Q: What does harmonic transition-state theory on optB88-vdW//rev-vdW-DF2 give for the reaction Ti(CH2)(CH3)Cp2* → Ti(CH3)Cp2* + CH2* on Si-terminated C54-TiSi2(111) (remark: the same calculation in rev-vdW-DF2 missed its lab check on barriers)?
A: The log10 k_fwd (s⁻¹) at 200 °C is 5.6, the log10 k_fwd (s⁻¹) at 300 °C is 6.9, the log10 k_fwd (s⁻¹) at 400 °C is 7.7 and the log10 of the backward rate constant in site⁻¹ s⁻¹ at 300 °C and unit coverages is 7.4.

Task: estimate the harmonic transition-state theory on RPBE//rev-vdW-DF2 result for the reaction RhCl(PF3)2* + SiH3* → Rh(PF3)2* + SiH3Cl* on Si-terminated MnP-type RhSi(011) (axes b < a < c).
Answer: common logarithm of the rate constant of the forward reaction in s⁻¹ per site, at 200 °C and unit coverages 3.8, common logarithm of the rate constant of the forward reaction in s⁻¹ per site, at 300 °C and unit coverages 5.4, common logarithm of the rate constant of the forward reaction in s⁻¹ per site, at 400 °C and unit coverages 6.5 and log10 of the backward rate constant in site⁻¹ s⁻¹ at 300 °C and unit coverages 11.0

Q: What does harmonic transition-state theory on RPBE//rev-vdW-DF2 give for the Ti(CH₂)_ads → Ti_ads + CH₂_ads step on the Al-terminated Al₃Ti(110) surface (remark: the program warned about an electronic state)?
A: The log10 k_fwd (s⁻¹) at 200 °C is 5.3, the log10 k_fwd (s⁻¹) at 300 °C is 6.7, the log10 k_fwd (s⁻¹) at 400 °C is 7.6 and the log10 of the backward rate constant in site⁻¹ s⁻¹ at 300 °C and unit coverages is 11.6.

Q: What does harmonic transition-state theory on rev-vdW-DF2 give for dissociation of adsorbed SiHCl into SiCl* and H* on Si-terminated Mo₅Si₃(110) (remark: this method missed its lab check on barriers)?
A: The log10 k_fwd (s⁻¹) at 200 °C is 6.9, the log10 k_fwd (s⁻¹) at 300 °C is 7.9, the log10 k_fwd (s⁻¹) at 400 °C is 8.6 and the log10 of the backward rate constant in site⁻¹ s⁻¹ at 300 °C and unit coverages is 5.9.

Q: What does harmonic transition-state theory on RPBE//rev-vdW-DF2 give for the dissociation of adsorbed PF₃ into adsorbed PF₂ and F on Co(0001)?
A: The log10 k_fwd (s⁻¹) at 200 °C is 0.3, the log10 k_fwd (s⁻¹) at 300 °C is 2.5, the log10 k_fwd (s⁻¹) at 400 °C is 4.0, the log10 of the backward rate constant in site⁻¹ s⁻¹ at 300 °C and unit coverages is 4.4 and the log10 of the fraction of gas-phase collisions with the surface that lead to reaction at 300 °C is -7.2.

Task: estimate the harmonic transition-state theory on optB88-vdW//rev-vdW-DF2 result for the reaction Mo(NH2)Cl4* → MoCl4* + NH2* on Mo/N-terminated β-Mo2N(001) (remark: the same calculation in rev-vdW-DF2 missed its lab check on barriers).
Answer: log10 k_fwd (s⁻¹) at 200 °C 4.4, log10 k_fwd (s⁻¹) at 300 °C 5.9, log10 k_fwd (s⁻¹) at 400 °C 7.0 and log10 of the backward rate constant in site⁻¹ s⁻¹ at 300 °C and unit coverages 2.2

Task: estimate the harmonic transition-state theory on RPBE//rev-vdW-DF2 result for the reaction PtCl(CO)* → Pt(CO)* + Cl* on Si-terminated PtSi(011) (axes b < a < c).
Answer: log10 k_fwd (s⁻¹) at 200 °C 11.8, log10 k_fwd (s⁻¹) at 300 °C 11.8, log10 k_fwd (s⁻¹) at 400 °C 11.9 and log10 of the backward rate constant in site⁻¹ s⁻¹ at 300 °C and unit coverages 4.8

Q: What does harmonic transition-state theory on optB88-vdW//rev-vdW-DF2 give for the dissociation of adsorbed SiHCl into adsorbed SiCl and H on Rh(111) (remark: the same calculation in rev-vdW-DF2 missed its lab check on barriers; the saddle is mainly another motion than the bond's breaking)?
A: The log10 k_fwd (s⁻¹) at 200 °C is 10.7, the log10 k_fwd (s⁻¹) at 300 °C is 11.0, the log10 k_fwd (s⁻¹) at 400 °C is 11.3 and the log10 of the backward rate constant in site⁻¹ s⁻¹ at 300 °C and unit coverages is 5.2.